DFT results

According to CHGNet 0.3.0 (machine-learned potential), ZnW8N9 in Cc (mid pair) (remark: doubtful: the cell, or its vacuum, may be too small for this result) has a pair interaction energy (negative = attractive) of 0.206 eV. According to DFT (PBEsol), Nb2VC2 in C2/m has an E_f of -0.60 eV/atom.